Simulation summary

Calculations on a vacancy of Ga next to a vacancy of N in wurtzite GaN (P63mc) (charge +1, spin 1/2, about C1 symmetry, nucleus: Ga with 4 N at 1.94 to 1.95 Å, 3.5 Å from the atom with the most spin) with DD-PBE0 on HSE06 geometries yield a ⁶⁹Ga quadrupole coupling constant of -2.27 MHz and a net unpaired spin inside the atomic Voronoi polyhedron of -0.001 electrons.